Q: What does HSE06 give for Mg on Al's site next to Sc on Al's site in wurtzite AlN [P63mc] (charge 0, spin 1/2, about Cs symmetry, nucleus: Al with 4 N at 1.87 to 1.90 Å, 1.9 Å from the atom with the most spin) (remark: the isotropic part lacks core polarization)?
A: The smallest-magnitude principal component of A(²⁷Al) is -22.7 MHz, the principal ²⁷Al hyperfine coupling of second-largest magnitude is -24.8 MHz and the principal ²⁷Al hyperfine coupling of largest magnitude is -25.7 MHz.

Task: estimate the HSE06 result for a N–Zr defect pair (N_{O}–Zr_{Al}) in sapphire (Al₂O₃) (charge -1, spin 1/2, about C1 symmetry, nucleus: Al with 6 O at 1.80 to 2.02 Å, 3.21 Å from the atom with the most spin) (remark: the isotropic part lacks core polarization).
Answer: smallest-magnitude principal component of A(²⁷Al) 7.60 MHz, principal ²⁷Al hyperfine coupling of second-largest magnitude 9.21 MHz and principal ²⁷Al hyperfine coupling of largest magnitude 10.2 MHz